First-principles data

1. Ga3NiRh2 (P4/mmm, no. 123): BLYP volume 14.5 Å³/atom
2. Fe2Ni3Pd (P4/mmm, no. 123): rev-vdW-DF2 density of states within about 0.2 eV of the Fermi level 0.918 states/eV per atom, spin polarisation near the Fermi level -53.67 %, largest spin moment on one atom 2.608 μB